Computed values

Ti2TaO6Br in Cmcm, orthorhombic / r2SCAN+rVV10 / vertical energy spacing from the valence band edge to the next band below 0.39 eV / smallest separation ΔE_min to the next band for near-edge hole states 0.00 eV